Ba2F6Sn (No. 71)
functional: PBEsol
transverse speed of sound in a polycrystal: 2.129 km/s
elastic Debye temperature: 270.6 K

BeCdGeO2S2 (No. 5)
functional: MACE-MPA-0+D3(BJ) (machine-learned potential)
transverse speed of sound in a polycrystal: 2.770 km/s
elastic Debye temperature: 369.1 K